First-principles data

Task: estimate the r2SCAN-L result for Ga4C3 [#166].
Answer: hole eff. mass (directional harmonic avg.) 0.352 m_0

Q: What does DFT-PBEsol give for In3PO7 [#160] (remark: doubtful)?
A: The hole eff. mass (directional harmonic avg.) is 2.845 m_0.

Task: estimate the r2SCAN+D3(BJ) result for ordered Cs0.5K0.5BiO2 [#5].
Answer: hole eff. mass (directional harmonic avg.) 1.941 m_0

Q: What does DFT (r2SCAN) give for Ba2MgAs2 [#36]?
A: The hole eff. mass (directional harmonic avg.) is 0.460 m_0.

Task: estimate the DFT-PBEsol result for Ba2ScAgO4 [#123].
Answer: hole eff. mass (directional harmonic avg.) 0.876 m_0, G_H 35.29 GPa, Young's modulus (Voigt–Reuss–Hill average) 93.89 GPa, C11 172.5 GPa and C12 52.14 GPa

Task: estimate the DFT (r2SCAN) result for ordered Cs0.5K0.5ZnP [#164].
Answer: hole eff. mass (directional harmonic avg.) 0.223 m_0

Task: estimate the r2SCAN+D3(BJ) result for Sn2HfS2Se4 [#156] (remark: doubtful: two programs disagree under rVV10).
Answer: hole eff. mass (directional harmonic avg.) 0.609 m_0

Q: What does GLLB-SC give for PbHgSSe [#156]?
A: The hole eff. mass (directional harmonic avg.) is 0.726 m_0.

Task: estimate the v2-sregTM result for Cd2ScIn3O8 [R-3m].
Answer: hole eff. mass (directional harmonic avg.) 1.376 m_0

Task: estimate the GLLB-SC result for PbZn2Te3 [#44].
Answer: hole eff. mass (directional harmonic avg.) 0.395 m_0

Task: estimate the M11-L result for Sr3Sc2O5Te [#123] (remark: doubtful).
Answer: hole eff. mass (directional harmonic avg.) 0.878 m_0

Task: estimate the vdW-DF3-opt1 result for Sr2TlInCl2Br4 [#6].
Answer: hole eff. mass (directional harmonic avg.) 2.020 m_0 and ΔH_mix relative to SrInClBr2 (P21/m) and SrTlClBr2 (P21/m) -0.237 meV atom⁻¹

Q: What does AM05 give for ordered BeCd0.5Zn0.5Se2 [#156]?
A: The hole eff. mass (directional harmonic avg.) is 0.410 m_0.

Task: estimate the DFT (r2SCAN) result for Cd3Sc3Sb3SeS2 [#8] (remark: doubtful).
Answer: hole eff. mass (directional harmonic avg.) 1.270 m_0

Task: estimate the SCAN+rVV10 result for ordered CsIn0.5Ga0.5Se2 [#5].
Answer: hole eff. mass (directional harmonic avg.) 1.195 m_0

Task: estimate the r2SCAN+rVV10 result for Sc2CuAgSe4 [Cm].
Answer: hole eff. mass (directional harmonic avg.) 0.400 m_0

Task: estimate the DFT (r2SCAN) result for LuSbO4 [C2/c] (remark: doubtful: two programs disagree under PBEsol).
Answer: hole eff. mass (directional harmonic avg.) 3.303 m_0

Q: What does MGGAC give for CaHgSe2 [#166]?
A: The hole eff. mass (directional harmonic avg.) is 0.464 m_0.

Task: estimate the DFT-PBEsol result for YPb2NbO6 [C2/m].
Answer: hole eff. mass (directional harmonic avg.) 0.761 m_0, G_H 50.86 GPa, Young's modulus (Voigt–Reuss–Hill average) 136.3 GPa, polycrystalline Poisson's ratio ν (Hill average) 0.340 and longitudinal sound velocity v_l (polycrystalline) 5.084 km s⁻¹

Task: estimate the DFT-PBEsol result for ThTl2F6 [#189] (remark: doubtful).
Answer: hole eff. mass (directional harmonic avg.) 1.754 m_0

Q: What does r2SCAN+D3(BJ) give for BiAlSe3 [#160]?
A: The hole eff. mass (directional harmonic avg.) is 0.492 m_0.

Q: What does DFT (LDA) give for KRbMgZn2Se4 [Cm] (remark: doubtful)?
A: The hole eff. mass (directional harmonic avg.) is 0.907 m_0.

Q: What does HLE16 give for Co4P4SeS3 [R3]?
A: The hole eff. mass (directional harmonic avg.) is 0.428 m_0.

Task: estimate the DFT (r2SCAN) result for Cs2SnCl4Br2 [#139] (remark: doubtful).
Answer: hole eff. mass (directional harmonic avg.) 1.500 m_0

Q: What does DFT (r2SCAN) give for Ba4N2HI [#166]?
A: The hole eff. mass (directional harmonic avg.) is 1.401 m_0.

Q: What does DFT (r2SCAN) give for SrBiAgSe3 [#63] (remark: doubtful)?
A: The hole eff. mass (directional harmonic avg.) is 0.401 m_0.

Q: What does WC give for NiNb2O6 [#12] (remark: doubtful)?
A: The hole eff. mass (directional harmonic avg.) is 1.343 m_0.

Q: What does r2SCAN+D3(BJ) give for GaBrI2 [#8]?
A: The hole eff. mass (directional harmonic avg.) is 1.001 m_0.

Task: estimate the SCAN+rVV10 result for ZnIn2S2TeSe [#1].
Answer: hole eff. mass (directional harmonic avg.) 0.304 m_0

Q: What does HISS+SOC give for RbHgInF6 [P312] (remark: doubtful)?
A: The hole eff. mass (directional harmonic avg.) is 7.263 m_0.

Task: estimate the rMGGAC result for GeBiO2I [#107].
Answer: hole eff. mass (directional harmonic avg.) 1.001 m_0 and median ħω of optical transitions 5.876 eV

Q: What does LAK give for Ag2CdSiS2Se2 [#42]?
A: The hole eff. mass (directional harmonic avg.) is 0.790 m_0.